When the reaction C2H5S* → C2H4 + SH* at a full inhibitor layer of diethyl sulfide (bound by Et2S → C2H5S* + C2H5*; 2.7 per nm²) on bare W(110) (1.48 nm² cell) is calculated with r2SCAN+rVV10 (remark: this method missed its lab check on layers' densities and losses), the energy of reaction to the separated products is 1.66 eV.
We ran optB88-vdW//rev-vdW-DF2 on the loss of one H atom from adsorbed CH₂CHC to the Mo(110) surface, leaving CHCHC* and H* (remark: not checked against measurements) and found that its reaction energy with each species adsorbed separately is -0.41 eV.
We ran rev-vdW-DF2//r2SCAN+rVV10 on the etch step (*Si)GeHCl2 → *SiCl + GeHCl(g) (GeHCl leaving) on Si(111) with a full layer of H, one on each top Si atom (A = 1.15 nm² per surface cell) (remark: r2SCAN+rVV10 missed its lab check on desorption) and found that its overall reaction energy to the desorbed products is 1.17 eV and its desorption energy of the product molecule is 0.44 eV.
When the reaction RuO(C6H6)* → RuO* + C6H6* on Ru(10-15) is calculated with RPBE//rev-vdW-DF2 (remark: this method puts whole depositions too far uphill; a bond is so stretched that an adsorbate may be little more than its pieces), the reaction energy with each species adsorbed separately is -0.37 eV.
We ran optB88-vdW//rev-vdW-DF2 on decomposition of surface-bound CN to atomic C and N on the silicon-terminated (111) facet of CoSi₂ (remark: not checked against measurements; the surface itself rearranges) and found that its reaction energy with each species adsorbed separately is 1.55 eV.
We ran optB88-vdW//r2SCAN+rVV10 on the reaction N-H* + WOCl4 → N-WCl4(OH)* on amorphous Si₃N₄ film surface with NH₂ and NH site densities of 4.3 and 4.3 nm⁻², respectively (slab cell with a surface area of 1.16 nm²) (remark: not checked against measurements; its edge-sharing tetrahedra may be unusually reactive; one patch of a glass that a learned potential made; other bonds change too; the slab has a lower form) and found that its E(adsorbed products) − E(separated reactants), with the surface annealed is -1.55 eV.
When the reaction SiClF2* → SiClF* + F* on Si-terminated C54-TiSi2(111) is calculated with r2SCAN+rVV10//rev-vdW-DF2 (remark: not checked against measurements), the reaction energy with each species adsorbed separately is 0.48 eV.
We ran rev-vdW-DF2 on the reaction Rh(acac)(cod)* → Rh(cyclo[CCH2CH2CHCHCH2CH2CH])(acac)* + H* on Rh(211) (acac: acetylacetonate, cod: 1,5-cyclooctadiene) (remark: this method puts whole depositions too far uphill) and found that its reaction energy with each species adsorbed separately is -1.00 eV.
When the reaction [C4H9O3P]H* + Hf(MeCp)2Me(OMe) → [C4H9O3P]Hf(MeCp)2(OMe)* + CH4 (Hf(MeCp)2Me(OMe) = methoxo(methyl)bis(methylcyclopentadienyl)hafnium) at a full inhibitor layer of butylphosphonic acid (bound by BuPO3H2 + OH* → PC4H10O3* + H2O; 3.3 per nm²), less one molecule per cell, on amorphous HfO2 with 6.7 OH per nm² (1.19 nm² cell) is calculated with r2SCAN+rVV10 (remark: not checked against measurements; one patch of a glass that a learned potential made), the reaction energy to the adsorbed products, relative to the separated reactants is -2.31 eV and the energy of the separated products relative to the separated reactants is -2.09 eV.
We ran r2SCAN+rVV10//rev-vdW-DF2 on the dissociation of adsorbed AlH(CH₃)₂ into adsorbed AlH(CH₃) and CH₃ on the Al-terminated RuAl(100) surface (remark: this method puts whole depositions too far uphill) and found that its reaction energy with each species adsorbed separately is 0.72 eV.
We ran RPBE//rev-vdW-DF2 on the reaction MoH2Cp2* → MoHCp2* + H* on Mo/N-terminated β-Mo2N(001) (remark: this method puts whole depositions too far uphill) and found that its reaction energy with each species adsorbed separately is 0.34 eV.
We ran r2SCAN+rVV10//rev-vdW-DF2 on cyclo[CH₂CH₂CH₂CHCH](ads) → cyclo[CH₂CH₂CHCHCH](ads) + H(ads) on the mixed Ru/Si-terminated (110) surface of CsCl-structured RuSi (remark: not checked against measurements) and found that its reaction energy with each species adsorbed separately is 0.46 eV.